Computed values

## La3AgO6 (P2/m), (110) face, 9.5 Å film
HSE06 results
calculated lowest direct bandgap: 2.512 eV

## HfZrTaSe6 (P3m1)
r2SCAN results
near-Fermi-level density of states (DOS, window half-width ≈ 0.4 eV): 0.265 states/eV per atom

## Ca2AuAg (Fm-3m), substitutional Cu impurity at the Au site, 1 in 8
LDA results
remark: doubtful: it includes the strain energy of another functional's geometry
substitutional energy: 1.64 eV

## TiIr (Cmcm), (010) face, 4.1 Å film
HSE06 results
work function Φ: 4.41 eV

## Sc2NbB6 (P6/mmm), neutral Nb on the Sc site, 27-atom cell, from the pure elements
PBEsol results
formation energy: -0.19 eV

## Sn8GeSi7 (P-4), substitutional Ga impurity at the Sn site (site 2 of 4), 1 in 16
PBEsol results
substitutional energy: 0.00 eV

## Ti3GeN (Cmcm), neutral N vacancy, 30-atom cell, from the pure elements
r²SCAN+D3(BJ) results
formation energy: 4.80 eV

## CrPd4 (I4/m), (001) face, 3.9 Å film
r²SCAN+rVV10 results
remark: not the ground state
total magnetic moment per atom: 0.71 Bohr magnetons per atom